DFT results

PET-OMAD-S (machine-learned potential) predicts that the (100) surface of TiV2WN2 (space group Imm2) (7.9 Å film) has a specific surface energy of 2.23 J/m^2.
HSEsol predicts that the (10-10) surface of MgY4Zn2Al (space group R-3m) (7.3 Å film) (remark: doubtful: it includes the strain energy of another functional's geometry) has a specific surface energy of 1.31 J/m^2.
MACE-MPA-0 (machine-learned potential) predicts that the (110) surface of La3Ni2Si3 (space group Cmcm) (7.6 Å film) has a specific surface energy of 1.12 J/m^2.
LDA predicts that the (110) surface plane of tetragonal Zr5Sc4 (space group #139) (thickness t = 6.7 Å) (remark: doubtful: it includes the strain energy of another functional's geometry) has a specific surface energy of 1.38 J/m^2.
r²SCAN predicts that the (110) surface of ScPtSn (space group F-43m) (11.2 Å film) has a specific surface energy of 1.33 J/m^2.
HSE06 gives the (100) surface plane of tetragonal Sc5GeTe4 (space group #87) (thickness t = 9.1 Å) (remark: doubtful: it includes the strain energy of another functional's geometry) a specific surface energy of 0.81 J/m^2.
SevenNet-0 (machine-learned potential) predicts that the (010) surface plane of orthorhombic MoW2Nb2Ta (space group #38) (thickness t = 4.5 Å) has a specific surface energy of 2.76 J/m^2.
vdW-DF2 gives the (11-20) surface plane of trigonal FeNaO6I (space group #149) (thickness t = 10.0 Å) (remark: doubtful: it includes the strain energy of another functional's geometry) a specific surface energy of 0.84 J/m^2.
EAM (force field) gives the (10-10) surface plane of hexagonal AlPdTi (space group #194) (thickness t = 15.4 Å) a specific surface energy of 1.34 J/m^2.
MACE-MPA-0 (machine-learned potential) gives the (001) surface plane of orthorhombic IrScY (space group #62) (thickness t = 8.6 Å) a specific surface energy of 0.98 J/m^2.
HISS gives the (100) surface of Ta6WMo (space group I4/mmm) (11.4 Å film) (remark: doubtful: it includes the strain energy of another functional's geometry) a specific surface energy of 2.96 J/m^2.
r²SCAN gives the (001) surface of Sr2O5I (space group C2) (16.9 Å film) a specific surface energy of 0.53 J/m^2.
HSE06 gives the (10-10) surface of Ca3Pt2In3 (space group P-62m) (6.4 Å film) (remark: doubtful: it includes the strain energy of another functional's geometry) a specific surface energy of 0.86 J/m^2.
r²SCAN predicts that the (110) surface plane of vacancy-ordered double perovskite PdRb2Br6 (space group #225) (thickness t = 10.9 Å) has a specific surface energy of 0.13 J/m^2.
PET-OMAD-S+D3(BJ) (machine-learned potential) predicts that the (010) surface plane of monoclinic Ba2GeBi2 (space group #12) (thickness t = 4.6 Å) has a specific surface energy of 0.66 J/m^2.
PET-OMAD-S (machine-learned potential) gives the (001) surface plane of orthorhombic Li2O (space group #62) (thickness t = 14.6 Å) a specific surface energy of 0.64 J/m^2.
SevenNet-l3i5 (machine-learned potential) gives the (110) surface of Ti2Ni2GeSi (space group Pmc21) (9.7 Å film) a specific surface energy of 2.00 J/m^2.
HSEsol predicts that the (001) surface of Hf2Sb (space group I4/mmm) (18.9 Å film) (remark: doubtful: it includes the strain energy of another functional's geometry) has a specific surface energy of 2.69 J/m^2.
rev-vdW-DF2 gives the (100) surface plane of monoclinic ordered Ga0.6Al0.4Sb (space group #5) (thickness t = 14.5 Å) (remark: doubtful: it includes the strain energy of another functional's geometry) a specific surface energy of 0.78 J/m^2.
r2SCAN+rVV10 predicts that the (100) surface of MnAl3 (space group P42/mnm) (9.3 Å film) (remark: doubtful: it includes the strain energy of another functional's geometry) has a specific surface energy of 1.83 J/m^2.
WC predicts that the (100) surface plane of monoclinic Bi3Pd2Sr2 (space group #12) (thickness t = 10.6 Å) (remark: doubtful: it includes the strain energy of another functional's geometry) has a specific surface energy of 0.56 J/m^2.
r2SCAN+SOC gives the (110) surface plane of tetragonal Pd4Cr (space group #87) (thickness t = 4.3 Å) (remark: not the ground state) a specific surface energy of 1.86 J/m^2.
HSE06 gives the (010) surface plane of monoclinic ZnHgSSe (space group #6) (thickness t = 10.1 Å) a specific surface energy of 0.20 J/m^2.
SevenNet-l3i5 (machine-learned potential) predicts that the (11-20) surface plane of rhombohedral GdBaO2 (space group #166) (thickness t = 5.3 Å) has a specific surface energy of 0.61 J/m^2.